orthorhombic Zr3Ni4Si3Ge (space group No. 44), -1% biaxial strain in the (001) plane; MACE-MPA-0 (machine-learned potential); strain energy per atom: 2.893 meV atom⁻¹; mean in-plane normal stress in the tension-positive convention: -3.217 GPa
orthorhombic YIrGe2 (space group No. 63), at 6 GPa; DFT-HSE06; mean density of states in a window of roughly ±0.2 eV centred on E_F: 0.336 states/eV per atom
rhombohedral Pb2HgSnTe4 (space group No. 160); PET-OMAD-S (machine-learned potential); volume: 31.1 Å³ per atom
cubic Ba2IrO6 (space group No. 225), +4.5% biaxial strain in the (110) plane, other dimensions held; DFT-r2SCAN (remark: doubtful); shortest O–X distance (X in the first shell): 1.866 angstrom; maximum first-shell bond length around oxygen: 1.878 angstrom
hexagonal NTe (space group No. 187); r2SCAN+rVV10; calculated density: 7.883 g/cm^3; average nearest-neighbor distance: 2.495 angstrom; lattice constant a: 3.212 angstrom; lattice parameter c: 3.339 angstrom; smallest separation between any tellurium atom and another atom: 2.495 angstrom
orthorhombic CoPt3Ni2Si3 (space group No. 44), +0.5% uniaxial strain along [001]; DFT-HSE06; mean density of states in a window of roughly ±0.2 eV centred on E_F: 0.411 states/eV per atom
cubic Be4FeSn (space group No. 216); PET-OMat-S (machine-learned potential); lowest ω_opt(Γ) (< 0 if imaginary): 190.7 1/cm
orthorhombic Ba2CdS3 (space group No. 62); rev-vdW-DF2; computed band gap: 1.98 eV